First-principles data

We ran HSE06 on r²SCAN geometries on cubic BN (F-43m) with C on 1.56% of the N sites (1.3×10²¹ cm⁻³) (periodic array of neutral dopants, at the undoped r2SCAN lattice, site symmetry 3m, no spin-orbit coupling) (remark: not checked against measurements; another form is close in energy, and other methods may prefer it) and found that its calculated average energy of the spin-minority C p gap state, referenced to the valence-band maximum is 1.27 eV, its calculated lowest energy of the minority-spin C p-like state in the forbidden gap, measured from the valence-band maximum is 0.98 eV, its calculated upper edge of the minority-spin C p in-gap level relative to the VBM is 1.50 eV, its filling fraction of the minority-spin C p state in the bandgap is 0.0 % and its C-projected weight of the minority-spin C p level within the bandgap is 28 %.